r2SCAN run on amorphous In-Ga-Zn oxide (In:Ga:Zn = 10:1:1), In atom (bonded to 6 O at 2.12 to 2.44 Å), defect-free, quenched sample 2 (remark: such values missed their lab check, which had only other elements; a learned potential made the glass) finished: QCC C_Q for In-115 = 169 MHz, electric-field-gradient (EFG) asymmetry η = 0.58
RPBE run on Zn at the Σ11 (113)[1-10] symmetric tilt grain boundary in fcc Ir, one solute atom per 0.86 nm² (remark: only its sign in r2SCAN was checked against measurements) finished: Rice-Wang change in cleavage work per impurity atom (negative when embrittling), impurity at its minimum-energy site on either cleaved surface = -1.02 eV
r2SCAN run on an extra Al atom in amorphous Al2O3, Fermi level at mid-gap (remark: not checked against measurements; a learned potential made the glass) finished: most stable charge state = 3 e
HSE06 run on alpha-quartz SiO2 (#154), Fe_Si, charge -2, spin 2, about C2 symmetry, nucleus: Fe with 4 O at 1.95 Å, part of the defect and with the most spin finished: site spin magnetisation (Voronoi-cell integration) = 3.699 electrons, local s-channel spin population (PAW-sphere projection) = 0.016 electrons, local p-channel spin population (PAW-sphere projection) = 0.046 electrons, d-orbital spin population in the atom's PAW sphere = 3.569 electrons